HSE06 run on tetragonal In2Cu2BiSb [P-4m2, no. 115], at 4 GPa (remark: doubtful: the k-mesh, or the interpolation on it, may be too coarse) finished: N(E) within ~0.2 eV of EF = 0.362 states/eV per atom
PBEsol run on MoCo4Ga3 [I4/mmm] finished: ΔHf = -0.23 eV atom⁻¹
PBEsol run on orthorhombic WMoRu5Ag [Amm2, no. 38], +0.8% biaxial strain in the (001) plane finished: calculated energy gap = 0.00 eV
r²SCAN+D3(BJ) run on triclinic C26H17F2NO4 [P-1, no. 2], at 4 GPa (remark: without LO-TO splitting) finished: highest optical phonon frequency at Γ = 3308 cm-1
HSE12s run on hexagonal ScP [P6_3/mmc, no. 194], started as wurtzite finished: calculated energy gap = 0.00 eV; vs expt.: ScP (Fm-3m): band gap 1.1 eV
PBEsol+SOC run on orthorhombic CaMnO2 [Pmmn, no. 59], at 2 GPa finished: magnetic moment per atom = 1.25 μ_B/atom
BLYP run on rhombohedral Ba4BiO6 [R-3c, no. 167], +2.4% biaxial strain in the (10-10) plane, other dimensions held finished: N(E) within ~0.4 eV of EF = 0.236 states/eV per atom
PET-OMAD-S (machine-learned potential) run on rhombohedral CdGa4P4Se [R3m, no. 160] finished: stiffness matrix element C44 = 33.34 GPa, Poisson's ratio (Hill) = 0.274, polycrystalline longitudinal elastic wave velocity vl = 5.173 km/s, transverse acoustic velocity vT in polycrystalline form = 2.888 km/s, Debye characteristic temperature from elastic data = 344.5 K
PBEsol run on orthorhombic CuAgAl2Te4 [Aem2, no. 39] finished: ΔHf = -0.25 eV atom⁻¹
HSE06 run on tetragonal Zr8Ru3Pd [P4/mmm, no. 123] finished: calculated energy gap = 0.00 eV
PET-OMat-S (machine-learned potential) run on L21 Co2FeIn finished: polycrystalline shear modulus in the Voigt-Reuss-Hill approximation = 57.40 GPa, isotropic Young's modulus in the Voigt–Reuss–Hill (VRH) scheme = 153.5 GPa, stiffness matrix element C11 = 196.9 GPa, stiffness matrix element C12 = 137.3 GPa, stiffness matrix element C44 = 88.84 GPa, Poisson's ratio (Hill) = 0.337
HSE06+D3(BJ) run on rhombohedral P [R-3m, no. 166] finished: electron effective mass m* = 0.42 mₑ; vs expt.: P (black phosphorus, Cmce): electron mass 0.12 m_e (single crystal, cyclotron mass, field perpendicular to bc plane, 10.4 meV, cyclotron resonance)
HSE06 run on tetragonal LaIrAl6 [P4/mmm, no. 123] finished: calculated energy gap = 0.00 eV
MACE-MPA-0 (machine-learned potential) run on orthorhombic KAsO3 [Immm, no. 71] finished: lowest zone-center optical phonon frequency (negative if imaginary) = -93.24 cm-1
r2SCAN run on RhAg3Pd2 [P4/mmm] finished: atomic volume = 15.9 Å^3/atom
r2SCAN run on triclinic Mg3ZnIn2P2N8 [P1, no. 1], on the lattice of Mg3ZnGa2P2N8 finished: electron effective mass m* = 0.33 mₑ
PET-OMat-S (machine-learned potential) run on cubic RhNi7 [Fm-3m, no. 225] finished: polycrystalline shear modulus in the Voigt-Reuss-Hill approximation = 95.20 GPa, isotropic Young's modulus in the Voigt–Reuss–Hill (VRH) scheme = 246.6 GPa, stiffness matrix element C11 = 279.5 GPa, stiffness matrix element C12 = 160.9 GPa, stiffness matrix element C44 = 130.7 GPa, Poisson's ratio (Hill) = 0.295
rev-vdW-DF2 run on rhombohedral Sc2GeAt2 [R-3m, no. 166] finished: atomic volume = 29.5 Å^3/atom
r2SCAN run on monoclinic ordered Sn2.5Si0.5C2 [Cm, no. 8] finished: mass density = 6.178 g/cm³, mean nearest-neighbor separation = 2.011 Å, unit-cell parameter a = 12.00 Å, b lattice parameter = 3.657 Å, unit-cell parameter c = 9.124 Å, angle β between the conventional lattice vectors a and c = 116.0 deg
r2SCAN run on Ga2PSb [P3m1], P3m1 order with 38% unlike pairs finished: atomic volume = 24.4 Å^3/atom
PBEsol run on Hf2W2C3 [C2/m] finished: N(E) within ~0.2 eV of EF = 0.403 states/eV per atom
HSE06 run on tetragonal Hf2Cu2SnSiAs2 [P-4m2, no. 115] finished: lowest zone-center optical phonon frequency (negative if imaginary) = 69.40 cm-1
rVV10 run on monoclinic C10H8N2 [P2_1/c, no. 14], at 3 GPa finished: electron effective mass m* = 3.51 mₑ
r2SCAN run on rhombohedral HfNF [R-3m, no. 166] finished: orientationally averaged effective hole mass (harmonic average) = 1.370 mₑ, polycrystalline shear modulus in the Voigt-Reuss-Hill approximation = 69.43 GPa, isotropic Young's modulus in the Voigt–Reuss–Hill (VRH) scheme = 186.7 GPa, stiffness matrix element C11 = 335.8 GPa, stiffness matrix element C12 = 165.0 GPa